DFT results

OH on CH<sub>2</sub>CHCHCH<sub>2</sub>-precovered Mo(110) (1.8 CH<sub>2</sub>CHCHCH<sub>2</sub>/nm²), periodic surface cell of 1.12 square nanometres / rev-vdW-DF2 (remark: the layer has a lower arrangement that the search missed) / nearest surface Mo distance from adsorbate O 2.11 angstrom / O–H bond length in the adsorbate 0.97 angstrom
low quartz (silicon dioxide), complex formed by a substitutional Sn impurity at the Si site and a substitutional Ga impurity at the Si site, charge 0, spin 1/2, about C1 symmetry, nucleus: Si with 4 O at 1.60 to 1.62 Å, 3.79 Å from the atom with the most spin / HSE06 (remark: the isotropic part lacks core polarization) / eigenvalue of A(²⁹Si) closest to zero 2.38 MHz / ²⁹Si principal hyperfine coupling constant (intermediate in magnitude) 3.35 MHz / largest-magnitude principal value of the ²⁹Si hyperfine tensor 3.65 MHz
bare MgO(100), ordered monolayer of the alcohol C10H5F17O (R-OH → RO* + H*, R = 1H,1H,2H,2H-perfluorodecyl, H* on a surface anion), 3.25 molecules per nm², 2 per cell / rev-vdW-DF2 (remark: this kind of calculation missed its lab check; such tilts were far too large; protons moved, so the layer isn't quite the equation's product) / mean chain tilt from the substrate normal 33.5 deg
outward diffusion of N at the Co/Si-terminated CoSi(100) surface, the most weakly bound atom of an adsorbed layer of 5.1 N atoms/nm² (4 per cell), with the others left on the surface, from its most stable site 2.15 to 4.3 Å deep to that up to 2.15 Å deep / rev-vdW-DF2 (remark: not checked against measurements; the saddle leads to a state with another adatom moved; not the effective barrier, as the route passes a lower minimum that would trap the atom) / transition-state energy relative to the initial state, excluding zero-point energy 0.97 eV
splitting of the Ge-Ge bond by aqueous F⁻ in the Ge(GeH<sub>3</sub>)(OH)<sub>2</sub>-GeH<sub>3</sub> cluster representing germanium, with 6 extra explicit water molecules and 1 M etchant, via an associative route / ωB97M-V/SMD//B3LYP-D4 (remark: this method missed its lab check) / electronic complexation energy (reactant complex minus separated reactants) -60.4 kJ mol⁻¹ / ΔE<sub>elec</sub> of TS1 (Ge-F formation) vs. separated reactants -19.1 kJ mol⁻¹ / electronic energy of the first intermediate (adduct) relative to the separated reactants -26.4 kJ mol⁻¹ / second-transition-state electronic energy ΔE measured from the isolated reactants (Ge–Ge bond scission) 38.6 kJ mol⁻¹ / electronic energy of the bond-cleaved second intermediate (new substituent at the center) measured from the reactants at infinite separation 29.0 kJ mol⁻¹ / ΔE(TS3, H transfer) relative to isolated reactants 58.9 kJ mol⁻¹
amorphous Ga-Zn oxide (Ga:Zn = 5:1), O atom (bonded to 2 Ga and 1 Zn; 3.93 Å from the defect) at interstitial H (charge -1; as a hydroxyl; nearest metals Ga at 2.5 Å, Ga at 2.8 Å, Ga at 2.8 Å, Ga at 2.8 Å and Zn at 3.2 Å) / LAK on r2SCAN geometries (remark: such values missed their lab check; a learned potential made the glass; metals trap two of the electrons) / C_Q (e²qQ/h) of ¹⁷O 5.95 MHz
decomposition of chemisorbed or physisorbed CH<sub>2</sub>CHCH<sub>2</sub> to surface-bound CH<sub>2</sub>CHCH and H on N/Ti-terminated TiN(100) / RPBE//rev-vdW-DF2 / activation barrier relative to the adsorbed reactant 1.96 eV
GaN (gallium(III) nitride), complex formed by a vacant N site and a substitutional B impurity at the Ga site, total magnetic moment 1 μB for q = +2 and 0 μB for q = +1, metastable configuration at q = +1 / r2SCAN (remark: one charge is never the lowest (negative U); from an extrapolated curve; such barriers missed their lab check, and real ones can be far lower) / nonradiative electron capture barrier in the Marcus approximation, charge state +2 before capture 0.52 eV / Marcus activation energy for hole capture by the defect in charge state +1 0.16 eV
oxygen vacancy near the a-La<sub>2</sub>O<sub>3</sub>/a-SiO<sub>2</sub> interface, z = 6.0 Å into a-SiO<sub>2</sub> (z = 0 at interface 1), bonding neighbors: 2 Si, E<sub>F</sub> = 0 at the a-La<sub>2</sub>O<sub>3</sub> VBM, O<sub>2</sub> molecules as chemical potential reference / r2SCAN (remark: one site in one model; not checked against measurements) / formation energy (q = +2) 6.55 eV / formation energy (q = +1) 6.44 eV / formation energy (q = 0) 5.80 eV / formation energy (q = -1) 11.14 eV / formation energy (q = -2) 14.77 eV
bare Ir(111) slab, Cl atom (bonded to In) of intact adsorbed InCl3, surface coverage 0.98 nm⁻² / r2SCAN ΔSCF on r2SCAN+rVV10 geometries (remark: its lab check passed, but had no case like this; at best metastable, as a reacted form is lower; a charge-transfer final state, so the main line may lie higher) / Cl 2p3/2 core-level binding energy relative to E<sub>F</sub> (calibrated against one experimental peak) 197.77 eV
tetragonal PbTiO3 (P4mm), Re on Pb's site / r2SCAN (remark: this charge state isn't settled) / minimum Re–O interatomic distance in charge state +4 1.68 angstrom / Re off-site displacement, q = +4 0.81 angstrom / minimum Re–O interatomic distance in charge state +3 1.92 angstrom / Re off-site displacement, q = +3 0.61 angstrom / minimum Re–O interatomic distance in charge state +2 1.97 angstrom / Re off-site displacement, q = +2 0.62 angstrom
HfZrO<sub>4</sub> (HZO) (Pc, no. 7), complex formed by a substitutional W impurity at the Hf site and a substitutional La impurity at the Hf site, polar orthorhombic phase, Hf and Zr in alternate (001) planes, charge -1, spin 1, about C1 symmetry, nucleus: O with 1 W at 2.07 Å, 1 Hf at 2.14 Å and 1 Zr at 2.15 Å, 2.07 Å from the atom with the most spin / HSE06 / ¹⁷O A-tensor eigenvalue of smallest magnitude 0.64 MHz / intermediate-magnitude principal value of the ¹⁷O hyperfine tensor -1.04 MHz / ¹⁷O HFC principal value A<sub>ii</sub> (greatest in magnitude) 5.94 MHz / core-polarization contribution to the ¹⁷O isotropic hyperfine coupling constant 1.20 MHz